Simulation summary

Compound; Symmetry; Case; Functional; Remark; Result
Y₂PTe; P6₃/mmc; (112̄0) surface plane, slab thickness = 4.1 Å; DFT (LDA); -; N(E) within ~0.2 eV of EF 0.570 states/eV per atom
MgIrGe; P4/nmm; -; DFT-PBEsol; -; N(E) within ~0.2 eV of EF 0.406 states/eV per atom
PdFeTe₂; P3̄m1; (101̄0) surface plane, slab thickness = 10.3 Å; DFT-r2SCAN; -; "N(E) within ~0.2 eV of EF 0.563 states/eV per atom; spin polarization near the Fermi level -33.33 %; largest local magnetic moment (spin contribution) 3.279 Bohr magnetons"
Co₂PtAl₃; P4/mmm; -; DFT-HSE06; -; N(E) within ~0.2 eV of EF 0.174 states/eV per atom
HgSb₂; I4₁/amd; (110) surface plane, slab thickness = 6.2 Å; HSE12s; doubtful; N(E) within ~0.2 eV of EF 0.483 states/eV per atom
Co₈Al; I4/mmm; (110) surface plane, slab thickness = 10.5 Å; DFT-PBEsol; -; "N(E) within ~0.2 eV of EF 1.220 states/eV per atom; spin polarization near the Fermi level -67.82 %; largest local magnetic moment (spin contribution) 1.741 Bohr magnetons"
MoReS₄; Pmmn; isolated sheet, N = 2 layers; rev-vdW-DF2; -; N(E) within ~0.2 eV of EF 0.480 states/eV per atom
LaIrAl2; R3m; -; DFT-r2SCAN; -; "N(E) within ~0.2 eV of EF 0.660 states/eV per atom; mean Fermi velocity ⟨vF⟩ 3.978 10⁵ m/s"
Ba₂Pd₆SiAs; R3̄m; (112̄0) surface plane, slab thickness = 10.0 Å; r2SCAN+SOC; -; N(E) within ~0.2 eV of EF 0.282 states/eV per atom
Hf₂TaSe₃Te₃; Cm; -; rVV10; -; N(E) within ~0.2 eV of EF 0.413 states/eV per atom
LiCaSn; P6̄m2; (112̄0) surface plane, slab thickness = 7.3 Å; DFT-PBEsol; -; N(E) within ~0.2 eV of EF 0.370 states/eV per atom
BaPd₂Au; R3̄m; (101̄0) surface plane, slab thickness = 8.0 Å; DFT (LDA); -; N(E) within ~0.2 eV of EF 0.463 states/eV per atom